Within r2SCAN, Al1 Ca2 Ru2 (space group Immm) is found to have an occupation n_4d per Ru atom of 7.7, a mean energy of the filled ruthenium 4d states measured from the Fermi level of -2.08 eV, an occupation n_3p per Al atom of 2.4 and a mean energy of the filled aluminum 3p states measured from the Fermi level of -2.47 eV.
Within r²SCAN+U, Mg2NiSbO6 (space group P21/m) is found to have an occupation n_3d per Ni atom of 8.0, an occupied Ni 3d band center relative to the valence band maximum of -3.23 eV, an occupation n_5s per Sb atom of 0.6, an occupied Sb 5s band center relative to the valence band maximum of -8.37 eV, an occupation n_5p per Sb atom of 1.1 and an occupied Sb 5p band center relative to the valence band maximum of -5.09 eV.
Within r²SCAN+U, Cs2CrCl5·4H2O (space group C2/c) is found to have an occupation n_1s per H atom of 0.4, an occupied H 1s band center relative to the valence band maximum of -7.12 eV, an occupation n_3p per Cl atom of 5.7 and an occupied Cl 3p band center relative to the valence band maximum of -0.90 eV.
Within r2SCAN, Ag6 Y1 Zn6 (space group Immm) is found to have an occupation n_4d per Y atom of 2.5, a mean energy of the filled yttrium 4d states measured from the Fermi level of -2.29 eV, an occupation n_4d per Ag atom of 9.8, a mean energy of the filled silver 4d states measured from the Fermi level of -5.17 eV, an occupation n_3d per Zn atom of 10 and a mean energy of the filled zinc 3d states measured from the Fermi level of -7.72 eV.
Mo1 O6 Sc1 W1 (space group P-31c) was studied in r²SCAN+U, where its occupation n_3d per Sc atom equals 1.2, its occupied Sc 3d band center relative to the valence band maximum equals -3.98 eV, its occupation n_5d per W atom equals 3.0, its occupied W 5d band center relative to the valence band maximum equals -5.42 eV, its occupation n_4d per Mo atom equals 4.0 and its occupied Mo 4d band center relative to the valence band maximum equals -2.50 eV.
Within r2SCAN, Au1 In1 Pt4 (space group P2_1/m) is found to have an occupation n_5d per Pt atom of 9.0, a mean energy of the filled platinum 5d states measured from the Fermi level of -3.03 eV, an occupation n_5d per Au atom of 9.6, a mean energy of the filled gold 5d states measured from the Fermi level of -4.61 eV, an occupation n_5s per In atom of 1.1 and a mean energy of the filled indium 5s states measured from the Fermi level of -6.91 eV.
As4 Sc8 Se3 (space group C2/m) was studied in r2SCAN, where its occupation n_3d per Sc atom equals 1.9, its mean energy of the filled scandium 3d states measured from the Fermi level equals -2.85 eV, its occupation n_4s per As atom equals 1.6, its mean energy of the filled arsenic 4s states measured from the Fermi level equals -11.52 eV, its occupation n_4p per As atom equals 4.1 and its mean energy of the filled arsenic 4p states measured from the Fermi level equals -3.36 eV.
Within r²SCAN+U, Mn3ReO6 (space group P1) is found to have an occupation n_3d per Mn atom of 5.2, a mean energy of the filled manganese 3d states measured from the Fermi level of -3.67 eV, an occupation n_5d per Re atom of 4.1, a mean energy of the filled rhenium 5d states measured from the Fermi level of -6.05 eV, an occupation n_2p per O atom of 5.1 and a mean energy of the filled oxygen 2p states measured from the Fermi level of -5.02 eV.
B2 Cr1 F8 In1 (space group C2/m) was studied in r²SCAN+U, where its occupation n_2p per B atom equals 0.8, its mean energy of the filled boron 2p states measured from the Fermi level equals -9.62 eV, its occupation n_2p per F atom equals 5.5 and its mean energy of the filled fluorine 2p states measured from the Fermi level equals -7.35 eV.
Cu4 La1 P2 (space group R-3m) was studied in r2SCAN, where its occupation n_5d per La atom equals 2.4, its mean energy of the filled lanthanum 5d states measured from the Fermi level equals -3.08 eV, its occupation n_4f per La atom equals 0.2, its mean energy of the filled lanthanum 4f states measured from the Fermi level equals -2.26 eV, its occupation n_3d per Cu atom equals 9.7 and its mean energy of the filled copper 3d states measured from the Fermi level equals -3.54 eV.
Within r2SCAN, Cu1 Pd1 Sn2 (space group P-3m1) is found to have an occupation n_4d per Pd atom of 9.3, a mean energy of the filled palladium 4d states measured from the Fermi level of -3.60 eV, an occupation n_3d per Cu atom of 9.7, a mean energy of the filled copper 3d states measured from the Fermi level of -3.46 eV, an occupation n_5s per Sn atom of 1.5 and a mean energy of the filled tin 5s states measured from the Fermi level of -7.30 eV.
Within r2SCAN, Ca3 Ge7 Ni2 (space group Cmmm) is found to have an occupation n_3d per Ni atom of 8.9, a mean energy of the filled nickel 3d states measured from the Fermi level of -2.35 eV, an occupation n_4s per Ge atom of 1.6, a mean energy of the filled germanium 4s states measured from the Fermi level of -8.45 eV, an occupation n_4p per Ge atom of 3.0 and a mean energy of the filled germanium 4p states measured from the Fermi level of -3.08 eV.